DFT results

Calculations on a (0 1 0)-oriented surface of BiRuAs in P21/c (film thickness 9.7 Å) with r²SCAN+SOC (remark: doubtful: it includes the strain energy of another functional's geometry) yield a surface energy of 0.89 J m⁻².

With r²SCAN+SOC, we obtain for a (10-10)-oriented surface of Al3ZnNb2 in P63/mmc (film thickness 13.3 Å) a N(E) within ~0.2 eV of EF of 0.484 states/eV per atom.

With r2SCAN, we obtain for SnPd8Pt2 in C2/m a length of lattice vector a of 14.23 Å, a lattice constant b of 3.961 Å, a lattice parameter c of 6.178 Å, a calculated density of 13.40 g/cm³, a mean nearest-neighbour (NN) spacing of 2.765 Å and a cell angle beta (conventional cell) of 104.6 °.

With PBEsol, we obtain for a (0 1 0)-oriented surface of CoAgF4 in Cmmm (film thickness 3.6 Å) (remark: not the ground state) a total magnetic moment per atom of 0.64 μB/atom.

With r²SCAN+D4, we obtain for BiSr8Sb3O2 in Amm2 (remark: doubtful: it includes the strain energy of another functional's geometry) a formation energy from the elements of -1.81 eV per atom.

Calculations on the (100) surface of AgCd2GaS4 in I-42m (5.7 Å film) with HSE12 yield an electron affinity (EA) of 4.19 eV.

Calculations on OsCeSi3 in I4mm with r2SCAN (remark: doubtful) yield a N(E) within ~0.4 eV of EF of 1.184 states/eV per atom.

With MS-B86bl, we obtain for a (11-20)-oriented surface of Ir2YO6 in P-31m (film thickness 5.2 Å) (remark: not the ground state) an ionisation energy of 5.33 eV.

Calculations on a K dopant on a Sr site in ordered Ba0.5Sr0.5Al2 in F-43m (on 1 of 4 sublattice sites) with HSE06 yield an energy of substitution of 1.33 eV.

Calculations on a neutral Li-on-Al antisite defect in AlZn2LiO4 in I-42m (relative to the pure elements, supercell of 40 atoms) with r²SCAN+D3(BJ)-ATM yield a formation enthalpy of 7.85 eV.

With PBEsol, we obtain for La2NiTiO6 in P21/c (remark: doubtful) an electron band mass of 1.07 m_e.

Calculations on a neutral O interstitial defect in ZnRu2Cr in P4/mmm (32 atoms per supercell) with MVS yield a N(E) within ~0.4 eV of EF of 0.843 states/eV per atom.